DFT results

compound & symmetry & theory & result & expt. \\
\hline
Sr$_{2}$PtAs$_{2}$ & C2/m, no. 12 & phonons alone in PBEsol, at 300 K & electron mean free path λ (300 K) 4.2 nm & - \\
RhCuGa$_{2}$ & Cmme, no. 67 & phonons alone in PBEsol, at 300 K & electron mean free path λ (300 K) 33.0 nm & - \\
cubic perovskite BaNbO$_{3}$ & - & phonons alone in r²SCAN, at 300 K & electron mean free path λ (300 K) 16.0 nm; phonon-limited electrical resistivity at room temperature 9.94 μΩ·cm & - \\
antiperovskite La$_{3}$PbC & - & the Boltzmann equation for a metal (on r²SCAN's electron-phonon coupling, with PBEsol's spin-orbit correction) & electron mean free path λ (300 K) 2.8 nm; phonon-limited electrical resistivity at room temperature 99.81 μΩ·cm; r2SCAN resistivity of a square wire of width 8 nm at room temperature, including any spin-orbit correction 123.4 μΩ·cm; Drude momentum relaxation time of electrons at room temperature in r2SCAN, with any spin-orbit coupling correction included 5.8 fs; ρ$_{max}$/ρ$_{min}$ over directions (r2SCAN, SOC-corrected where applicable) 1.00; minimum over directions of the phonon-limited resistivity ρ at room temperature (r2SCAN, with SOC correction if any) 99.81 μΩ·cm & - \\
YZr$_{4}$N$_{4}$ & I4/m, no. 87 & phonons alone in PBEsol, at 300 K & electron mean free path λ (300 K) 6.6 nm & - \\
fcc calcium metal & - & phonons alone in PBEsol, at 300 K & electron mean free path λ (300 K) 13.5 nm & - \\
YPtGa3 & I4mm & the Boltzmann equation for a metal (on r²SCAN's electron-phonon coupling, with PBEsol's spin-orbit correction) & electron mean free path λ (300 K) 5.2 nm; phonon-limited electrical resistivity at room temperature 29.49 μΩ·cm; r2SCAN resistivity of a square wire of width 8 nm at room temperature, including any spin-orbit correction 44.5 μΩ·cm; Drude momentum relaxation time of electrons at room temperature in r2SCAN, with any spin-orbit coupling correction included 6.4 fs; ρ$_{max}$/ρ$_{min}$ over directions (r2SCAN, SOC-corrected where applicable) 1.18; minimum over directions of the phonon-limited resistivity ρ at room temperature (r2SCAN, with SOC correction if any) 28.02 μΩ·cm & - \\
Zr3Hg & Pm-3n & the Boltzmann equation for a metal (on r²SCAN's electron-phonon coupling, with PBEsol's spin-orbit correction) & electron mean free path λ (300 K) 6.8 nm; phonon-limited electrical resistivity at room temperature 30.99 μΩ·cm; r2SCAN resistivity of a square wire of width 8 nm at room temperature, including any spin-orbit correction 52.5 μΩ·cm; Drude momentum relaxation time of electrons at room temperature in r2SCAN, with any spin-orbit coupling correction included 13.5 fs; ρ$_{max}$/ρ$_{min}$ over directions (r2SCAN, SOC-corrected where applicable) 1.00; minimum over directions of the phonon-limited resistivity ρ at room temperature (r2SCAN, with SOC correction if any) 30.99 μΩ·cm & - \\
Dy$_{2}$Hg$_{3}$Sn$_{3}$ & Pmmm, no. 47 & phonons alone in PBEsol, at 300 K & electron mean free path λ (300 K) 6.5 nm & - \\
Ti$_{2}$InN & P6$_{3}$/mmc, no. 194 & phonons alone in PBEsol, at 300 K & electron mean free path λ (300 K) 7.8 nm & - \\
Ru$_{6}$Al$_{5}$As & Immm, no. 71 & phonons alone in r²SCAN, at 300 K & electron mean free path λ (300 K) 10.0 nm; phonon-limited electrical resistivity at room temperature 10.34 μΩ·cm & - \\
α-tungsten silicide & - & the Boltzmann equation for a metal (on r²SCAN's electron-phonon coupling, with PBEsol's spin-orbit correction) & electron mean free path λ (300 K) 48.3 nm; phonon-limited electrical resistivity at room temperature 11.38 μΩ·cm; r2SCAN resistivity of a square wire of width 8 nm at room temperature, including any spin-orbit correction 30.2 μΩ·cm; Drude momentum relaxation time of electrons at room temperature in r2SCAN, with any spin-orbit coupling correction included 61.4 fs; ρ$_{max}$/ρ$_{min}$ over directions (r2SCAN, SOC-corrected where applicable) 1.48; minimum over directions of the phonon-limited resistivity ρ at room temperature (r2SCAN, with SOC correction if any) 8.92 μΩ·cm & resistivity 70 μΩ cm \\